Task: estimate the HSE03 result for LiLa2MoO6 (P21/c).
Answer: theoretical maximum gap around the Fermi energy 2.238 eV, theoretical ε(lowest unoccupied) − ε(highest occupied) 1.369 eV and maximum site-projected spin moment 0.561 Bohr magnetons